* CoPb₂ (C2/m, #12): PBEsol average first-shell bond length around the Pb site 3.010 Å
* AuPb4P2 (C2/m): r2SCAN average first-shell bond length around the Pb site 2.896 Å
* Sr₂Pb₂Mg₂P₂BiSb (Cm, #8): PBEsol average first-shell bond length around the Pb site 2.761 Å